Computed values

We ran rev-vdW-DF2//r2SCAN+rVV10 on MoCl5 adsorbed on a full inhibitor layer of butanoic acid (bound by nPrCOOH → C4H7O2* + ½ H2; 5.6 per nm²) on clean TiN (100) facet (1.78 nm² cell) (remark: not checked against measurements; the adsorbed precursor is ionized, so this holds only at about one per cell) and found that its molecular adsorption energy, E(surface + molecule) − E(surface) − E(molecule) is -1.33 eV.
When trimethylindium adsorbed on a full inhibitor layer of aniline (bound by aniline + OH* → C6H6N* + H2O; 4.5 per nm²) on non-crystalline Al2O3 with 7.2 surface OH groups per square nanometer (1.11 nm² cell) is calculated with ωB97M-V//r2SCAN+rVV10 (remark: not checked against measurements; one patch of a glass that a learned potential made; the slab has a lower form), the molecular adsorption energy, E(surface + molecule) − E(surface) − E(molecule) is -0.54 eV.
When AlCl3 adsorbed on a full inhibitor layer of butanethiol (bound by BuSH → C4H9S* + ½ H2; 6.1 per nm²) on bare W(110) (1.48 nm² cell) is calculated with optB88-vdW//r2SCAN+rVV10 (remark: not checked against measurements), the molecular adsorption energy, E(surface + molecule) − E(surface) − E(molecule) is -0.49 eV.
When H2 adsorbed on amorphous HfO2 with 6.7 OH per nm², carrying the product of O-H* + Ru(EtCp)(NC4H4) → O-Ru(EtCp)* + pyrrole (1.19 nm² cell) is calculated with HSE06-D3(BJ)//r2SCAN+rVV10 (remark: not checked against measurements; one patch of a glass that a learned potential made), the molecular adsorption energy, E(surface + molecule) − E(surface) − E(molecule) is -0.15 eV.
When MoF6 adsorbed on clean Ru(10-10) surface (0.92 nm² cell) is calculated with rev-vdW-DF2//r2SCAN+rVV10 (remark: this method missed its lab check on desorption; its electronic state is in doubt; r2SCAN+rVV10's magnetism here may be an artefact), the molecular adsorption energy, E(surface + molecule) − E(surface) − E(molecule) is -2.74 eV.
We ran rev-vdW-DF2//r2SCAN+rVV10 on (cyclopentadienyl)indium adsorbed on a full inhibitor layer of butanethiol (bound by BuSH → C4H9S* + ½ H2; 5.9 per nm²) on clean Mo(110) surface (1.54 nm² cell) (remark: not checked against measurements) and found that its molecular adsorption energy, E(surface + molecule) − E(surface) − E(molecule) is -0.25 eV.
When TiI4 adsorbed on a full inhibitor layer of (dimethylamino)trimethylsilane (bound by SiMe3(NMe2) + H* → SiC3H9* + C2H7N; 2.8 per nm²) on non-crystalline SiO2 with 4.1 surface OH groups per square nanometer (1.45 nm² cell) is calculated with r2SCAN+rVV10 (remark: not checked against measurements; one patch of a glass that a learned potential made; the slab has a lower form), the molecular adsorption energy, E(surface + molecule) − E(surface) − E(molecule) is -0.47 eV.
We ran optB88-vdW//r2SCAN+rVV10 on (cyclopentadienyl)tris(dimethylamido)hafnium adsorbed on a full inhibitor layer of isopropanol (bound by iPrOH → C3H7O* + ½ H2; 3.4 per nm²) on bare Cu(111) (1.48 nm² cell) (remark: not checked against measurements) and found that its molecular adsorption energy, E(surface + molecule) − E(surface) − E(molecule) is -0.87 eV.
We ran ωB97M-V//r2SCAN+rVV10 on bis(cyclopentadienyl)ruthenium adsorbed on H-terminated Si(110) (one H per top-layer Si atom) (1.25 nm² cell) (remark: not checked against measurements) and found that its molecular adsorption energy, E(surface + molecule) − E(surface) − E(molecule) is -0.51 eV.
When H2 adsorbed on a full inhibitor layer of 3-hexyne (bound by hexyne → C6H9* + H*; 2.6 per nm²) on bare TiSi2(001) in the C54 phase (1.57 nm² cell) is calculated with optB88-vdW//r2SCAN+rVV10 (remark: r2SCAN+rVV10 missed its lab check on layers' densities and losses; the slab has a lower form), the molecular adsorption energy, E(surface + molecule) − E(surface) − E(molecule) is -0.07 eV.
We ran rev-vdW-DF2//r2SCAN+rVV10 on tetrakis(dimethylamido)hafnium adsorbed on a full inhibitor layer of pyridine (bound by pyridine → C5H4N* + H*; 2.0 per nm²) on amorphous MoO3 with 4.1 OH per nm² (a model of molybdenum's native oxide) (1.46 nm² cell) (remark: not checked against measurements; one patch of a glass that a learned potential made) and found that its molecular adsorption energy, E(surface + molecule) − E(surface) − E(molecule) is -0.92 eV.